Simulation summary

orthorhombic NbTa5IrPt intermetallic (Pmm2), +2% (100) biaxial strain | PET-MAD-S 1.6 (machine-learned potential) | energy relative to the unstrained cell 14.20 meV/atom | mean in-plane stress, positive in tension 6.510 GPa
t-elemental selenium, -3.6% (10-10) biaxial strain | vdW-DF-cx | energy relative to the unstrained cell 13.47 meV/atom | mean in-plane stress, positive in tension -2.329 GPa
Heusler TiNi2In, +1.5% (001) biaxial strain | MACE-MPA-0 (machine-learned potential) | energy relative to the unstrained cell 1.890 meV/atom | mean in-plane stress, positive in tension 1.472 GPa
tetragonal ordered W0.5Mo0.5O3 (P4cc), -1.5% biaxial strain in (100), no Poisson relaxation | r2SCAN | energy relative to the unstrained cell 3.529 meV/atom | mean in-plane stress, positive in tension -2.945 GPa
rhombohedral PbSi4C5 (R3m), -0.5% [0001] uniaxial strain | PBE | energy relative to the unstrained cell 0.410 meV/atom | uniaxial stress, positive in tension -2.131 GPa
tetragonal LiAgClBr (P4/mmm), +2.4% biaxial strain in (100), no Poisson relaxation | MACE-MPA-0 (machine-learned potential) | energy relative to the unstrained cell 5.383 meV/atom | mean in-plane stress, positive in tension 1.541 GPa
tetragonal lithium silver selenide LiAgSe (P4/nmm), +2% biaxial strain in (001), no Poisson relaxation | revTPSS | energy relative to the unstrained cell 2.320 meV/atom | mean in-plane stress, positive in tension 2.205 GPa
tetragonal barium zirconium tin oxide Ba2ZrSnO6 (P4/mmm), +3% (100) biaxial strain | PET-OMAD-S (machine-learned potential) | energy relative to the unstrained cell 23.86 meV/atom | mean in-plane stress, positive in tension 8.322 GPa
α-gallium(III) phosphate (P3121), +2.4% (0001) biaxial strain | LDA | energy relative to the unstrained cell 2.261 meV/atom | mean in-plane stress, positive in tension 1.574 GPa
monoclinic ordered Ge0.25Si0.75O2 (C2/m), +2% biaxial strain in (100), no Poisson relaxation | PET-MAD-S 1.6 (machine-learned potential) | energy relative to the unstrained cell 14.32 meV/atom | mean in-plane stress, positive in tension 13.44 GPa
tetragonal lithium beryllium phosphide LiBeP (P4/nmm), +1% (001) biaxial strain | PET-OMAD-S (machine-learned potential) | energy relative to the unstrained cell 1.292 meV/atom | mean in-plane stress, positive in tension 1.622 GPa
Fe2Co3PtNi6 (Pm), +1% biaxial strain in the (010) plane | EAM (force field) | energy relative to the unstrained cell 1.039 meV/atom | mean in-plane stress, positive in tension 1.415 GPa